Calculated properties

LAK on r2SCAN geometries gives a Zn atom (bonded to 4 O at 1.96 to 2.11 Å) in amorphous InGaZnO$_{4}$ (a-InGaZnO$_{4}$) (defect-free, melt-quenched sample 2) (remark: such values missed their lab check; a learned potential made the glass) a quadrupole coupling C_Q of ⁶⁷Zn of 18.1 MHz. r2SCAN+rVV10 with PBEsol's Born charges and ε∞ predicts that perovskite SrTiO3 with 1 Nb for Ti and 1 N for O in 4 formula units (lowest arrangement found, stress-free, space group P4, pseudocubic axes a ≤ b ≤ c, single domain at 0 K and fixed strain) (remark: this method missed its lab check; a very soft mode makes the permittivity uncertain along one axis; functionals disagree on whether it's polar; the cell is polar, so this may be a frozen ferroelectric's response; omits the quantum motion that keeps real SrTiO3 non-polar) has a mean static permittivity of 197, a static permittivity along a of 276, a static permittivity along b of 276 and a static permittivity along c of 39.4. transition-state theory on r2SCAN+rVV10 gives Mo(CO)6 adsorbed on a full inhibitor layer of 1,2,4-triazole (bound by triazole + OH* → C2H2N3* + H2O; 3.4 per nm²) on a-SiO$_{2}$ with a surface OH coverage of 4.1 per nm² (1.45 nm² supercell, gas pressure 10 Pa) (remark: not checked against measurements; one patch of a glass that a learned potential made; the slab has a lower form; with estimated vibrations) a log10 of the equilibrium fractional coverage by the intact molecule, ignoring reactions (250 °C) of -7.5. r2SCAN on r2SCAN+rVV10 geometries gives intact adsorbed ZrCl4 on pristine AlN (10-10) facet (at a coverage of 1.08/nm²) a shift of the vacuum level by the adsorbate (relative to the adsorbate-free surface) of 0.26 eV. LAK on r2SCAN geometries gives an O atom (bonded to 4 Zn; 3.66 Å from the defect) at an O vacancy holding two H (charge +2; as one H on metal and a hydroxyl; the missing O was bonded to 4 Zn; nearest metals Zn at 2.0 Å, Zn at 2.3 Å, Zn at 2.3 Å, Zn at 2.3 Å and Zn at 3.5 Å) in a-In–Ga–Zn–O with cation ratio In:Ga:Zn = 1:1:4 (remark: such values missed their lab check; a learned potential made the glass) a quadrupole coupling C_Q of ¹⁷O of 1.63 MHz. r2SCAN+rVV10 predicts that an F atom (in a molecule with no bond to the surface; bonded to Cl; F-Cl 1.66 Å) of intact adsorbed ClF3 on Ir(111), with a quarter layer of O in fcc hollows (2×2) (coverage 0.98 per nm²) (remark: partly dissociated, with a bond stretched by over 18%; at best metastable, as a reacted form is lower) has a height above the adsorbate-free surface's top heavy atom of 2.7 Å. transition-state theory on optB88-vdW//r2SCAN+rVV10 predicts that the reaction Mo(CO)6 → MoC6O6(NH2)* (in which the surface's Si-N bond parts, with what it took from the surface in brackets) at a full inhibitor layer of CF3COOH (bound by CF3COOH + NH2* → C2O2F3* + NH3; 3.4 per nm²) on a-Si$_{3}$N$_{4}$ with an areal density of 4.3 per nm² for NH$_{2}$ and 4.3 per nm² for NH (1.16 nm² supercell, gas pressure 10 Pa) (remark: not checked against measurements; its edge-sharing tetrahedra may be unusually reactive; one patch of a glass that a learned potential made; the slab has a lower form; with estimated vibrations) has a log10 of the net rate per site in s⁻¹, ignoring competing reactions (150 °C) of -19.7, a log10 of the net rate per site in s⁻¹, ignoring competing reactions (250 °C) of -16.0 and a log10 of the net rate per site in s⁻¹, ignoring competing reactions (350 °C) of -13.5. optB88-vdW//r2SCAN+rVV10 gives the reaction MoO2Cl2 → MoO2Cl2* (between the inhibitors) at a full inhibitor layer of ethanethiol (bound by EtSH → C2H5S* + ½ H2; 5.9 per nm²), less one molecule per cell, on clean Mo(110) (supercell area of 1.54 nm²) (remark: not checked against measurements; the top may be a constrained point on the way into the layer) a transition-state energy (relative to the separated reactants) of -1.08 eV. r2SCAN on r2SCAN+rVV10 geometries gives intact adsorbed BuOH on clean Ru(0001) (at a coverage of 0.99/nm²) a work function with the adsorbate of 3.93 eV. ωB97X-D3(BJ) gives the gas-phase protolysis SiH(CH3)3 + HCOOH → Si(CH3)3(OCHO) + H2 a reaction entropy at 298 K and 1 bar of -40.0 J/(mol K) and a zero-point contribution to the reaction enthalpy of -19.3 kJ/mol. RPBE//r2SCAN+rVV10 gives the reaction Hf* + 4 F* + 3 SiH4(g) → Hf vacancy + HfH3F(g) + 3 SiH3F(g) at a top Hf atom (originally bonded to 5 F and 1 O) on amorphous HfO2 with 6.7 F per nm² (1.19 nm² cell) (remark: r2SCAN+rVV10 missed its lab check on which materials etch; one patch of a glass that a learned potential made; the surface is metastable, as it has a lower form) an overall reaction energy per atom removed of 5.08 eV. r2SCAN+rVV10//rev-vdW-DF2 predicts that CH$_{3}$Cl surface species on a Mo$_{5}$Si$_{3}$(110) slab with silicon termination (remark: the same calculation in rev-vdW-DF2 missed its lab check on binding energies) has a harmonic free energy of adsorption at 10 Pa (200 °C) of 0.62 eV, a harmonic free energy of adsorption at 10 Pa (300 °C) of 0.84 eV and a harmonic free energy of adsorption at 10 Pa (400 °C) of 1.07 eV. PBE0-D3(BJ) gives the gas-phase reaction BH2Me → BHMe + H a B-H distance to the leaving ligand in the reactant of 1.198 Å, a total Wiberg-Mayer bond order to the leaving ligand of 0.98, a relaxed force constant of the bond that breaks of 368 N/m, a Bader charge on the leaving ligand in the reactant of -0.64 e and an electronic dissociation energy to unrelaxed fragments of 445 kJ/mol. r2SCAN meta-GGA gives an O atom (bonded to 2 Ga and 1 Zn; 3.89 Å from the defect) at an O vacancy (charge 0; the missing O was bonded to 3 Ga; nearest metals Ga at 1.4 Å, Ga at 1.7 Å, Ga at 2.1 Å, Ga at 3.5 Å and Ga at 3.5 Å) in amorphous In-Ga-Zn oxide (In:Ga:Zn = 1:3:2) (remark: not checked against measurements; a learned potential made the glass; with the core hole its sign may differ) an initial-state O 1s binding-energy shift (relative to its element's mean in the defect-free film) of -0.11 eV and an initial-state O 1s binding-energy shift (relative to the same atom without the defect) of 0.04 eV. r2SCAN meta-GGA predicts that an O atom (of a hydroxyl; neighbours Zn at 1.94 Å (which has 4 O), Zn at 2.14 Å (5 O), Zn at 2.16 Å (4 O); H at 0.967 Å; 0.97 Å from the defect) at interstitial H (charge +1; as a hydroxyl; nearest metals Zn at 2.5 Å, Zn at 2.6 Å, Zn at 2.6 Å, Zn at 2.9 Å and Zn at 3.0 Å) in a-In–Ga–Zn–O with cation ratio In:Ga:Zn = 1:1:2 (remark: such values missed their lab check; a learned potential made the glass; includes a lasting rearrangement of the glass) has a quadrupole coupling C_Q of ¹⁷O of -6.62 MHz and a field-gradient asymmetry η of 0.46. r2SCAN+rVV10 gives RuO4 adsorbed on Si(100)-(2×1), with one Cl on each dimer atom (coverage 0.85 per nm², intact) (remark: not checked against measurements; at best metastable, as a reacted form is lower in r2SCAN+rVV10; a bond of the surface opens) an adsorption energy (negative if bound) of -1.81 eV. rev-vdW-DF2//r2SCAN+rVV10 predicts that the etch step (*Ge)2(*GeH)GeH + H2O(g) + H2O(g) → (*Ge)2GeH(OH) + *GeH2 + H2O(g) (H2O breaking the Ge-Ge dimer bond, with a second H2O as the proton's relay) on Ge(100)(2×1) with two H atoms per dimer (one on each Ge) (in-plane cell area of 1.28 nm²) (remark: r2SCAN+rVV10 missed its lab check on barriers) has an activation barrier (from the adsorbed state) of 1.01 eV, a transition-state energy (relative to the separated reactants) of 0.48 eV, a reverse barrier (from the adsorbed products) of 0.73 eV and an overall barrier (largest rise from any state to a later one, desorption included) of 1.01 eV. RPBE on r2SCAN geometries predicts that Co interstitial migration in dititanium nitride (Ti$_{2}$N) (P4$_{2}$/mnm) (remark: not checked against measurements) has a migration barrier (along [001]) of 0.42 eV, a migration barrier (in all three dimensions) of 2.23 eV and a solution energy at the highest saddle (against bulk Co) of 3.18 eV. HISS gives interstitial H in non-crystalline In-Ga oxide of metal ratio In:Ga = 1:5 (remark: a learned potential made the glass; not checked against measurements; some of its traps are shallow in r2SCAN, and may ionise in a larger cell) a standard deviation over sites of the transition level (+1/-1) of 0.23 eV and a standard deviation over sites of the transition level (+1/-1, after any downhill hop at each charge) of 0.26 eV. ωB97M-V//ωB97X-D3(BJ) gives the gas-phase ion-pair formation e⁻ + HfCp2Cl → HfCpCl⁺ + Cp⁻ + e⁻ (remark: not checked against measurements) a thermochemical threshold energy at 0 K of 9.30 eV. one-shot HSE06 on r2SCAN+rVV10 orbitals and geometries predicts that a free-standing (011) slab of polar orthorhombic (Pca21) Hf$_{0.5}$Zr$_{0.5}$O$_{2}$ with 8 cation layers (polar axis along c, alternating Hf and Zr planes, 1 H$_{2}$O adsorbed on each surface and 1 H⁺ transferred from the positive to the negative surface per 37 Å² cell) (remark: not checked against measurements; sensitive to the arrangement of H; the k-mesh can miss a band edge) has an electron affinity (from the bulk band edge, polarization's positive face) of 2.35 eV and an electron affinity (from the bulk band edge, polarization's negative face) of 2.09 eV. DFT (PBEsol) predicts that the (320) surface of ruthenium aluminide (RuAl) (Pm-3m) (unreconstructed, vicinal to (110), second most stable step-edge termination (PBEsol, mid-range chemical potentials), lowest-coordinated atom 8-fold Ru, deficit of 0.5 Al atoms per period relative to bulk plus terraces) (remark: not checked against measurements) has a surface energy (chemical potentials midway between the pure elements' limits) of 3.14 J/m2. r2SCAN meta-GGA predicts that C interstitial migration in bromellite (beryllium oxide) (path: the lowest for long-range travel, charge -2) (remark: a rival form or path lies close; not checked against measurements) has a migration volume (positive if pressure raises the barrier) of 0.9 Å³, a slope of the migration barrier with tensile biaxial strain in the (001) plane of 30 meV/%, a slope of the migration barrier with tensile strain under uniaxial stress along [100] (minimum over orientations) of -73 meV/% and a slope of the migration barrier with tensile strain under uniaxial stress along [100] (maximum over orientations) of 137 meV/%. transition-state theory on r2SCAN+rVV10 gives trichloro(cyclopentadienyl)hafnium adsorbed on a full inhibitor layer of aniline (bound by aniline → C6H6N* + ½ H2; 2.0 per nm²) on clean W(110) (supercell area of 1.48 nm²) (remark: not checked against measurements; the adsorbed precursor has a lower state, perhaps behind a barrier; with estimated vibrations) a Arrhenius activation energy of molecular desorption (250 °C) of 1.01 eV, a log10 of the prefactor of molecular desorption in s⁻¹ (250 °C) of 18.7, a log10 of the rate constant of molecular desorption in s⁻¹ (150 °C) of 6.7, a log10 of the rate constant of molecular desorption in s⁻¹ (250 °C) of 9.0 and a log10 of the rate constant of molecular desorption in s⁻¹ (350 °C) of 10.5. HSE06 hybrid DFT gives interstitial H in non-crystalline Ga-Zn oxide of metal ratio Ga:Zn = 1:1 (remark: a learned potential made the glass; not checked against measurements; in r2SCAN it would probably ionise first at some sites; a larger cell would probably lower r2SCAN's barrier at some sites) a standard deviation over sites of the lowest single-hop barrier (charge -1, from H on metal to a hydroxyl) of 0.39 eV. RPBE//rev-vdW-DF2 gives the CCHCHC(CH)CHC* + O* → CCHCHC(C)CHC* + OH* step on the (111) surface of Rh (remark: not checked against measurements) a reaction energy (each species adsorbed separately) of 0.01 eV. scalar-relativistic r2SCAN predicts that the Sr + Pb system (two neutral atoms in free space) (lowest state found, positive when the dipole vector (− to +) points toward Pb) has a dipole moment (0.35 Å apart) of -3.76 D, a dipole moment (0.4 Å apart) of -3.83 D, a dipole moment (0.45 Å apart) of -0.70 D, a dipole moment (0.5 Å apart) of -1.62 D, a dipole moment (0.6 Å apart) of -4.09 D and a dipole moment (0.7 Å apart) of -6.03 D. ωB97X-D3(BJ) predicts that gaseous GaCpMe2⁻ (doublet, rearranged, anion of: (cyclopentadienyl)dimethylgallium) has a shortest Ga-C distance of 2.012 Å.